Computed values

P solute atom in the [001]-tilt Σ5 (210) symmetric grain boundary of bcc Mo, one segregated atom for every 0.89 nm² of boundary
functional: PBEsol
remark: only its sign in r2SCAN was checked against measurements
Rice-Wang change in work of separation per solute atom, solute left in its as-cleaved position (negative if embrittling): -0.49 eV

O solute at the Σ9(114)[1-10] STGB in fcc Cu, one segregated atom for every 1.08 nm² of boundary
functional: r²SCAN
remark: only its sign was checked against measurements
Rice-Wang change in work of separation per solute atom, solute left in its as-cleaved position (negative if embrittling): -1.32 eV
work of separation with solute minus that without, per area (solute not moved to another surface site after cleavage): -0.19 J/m²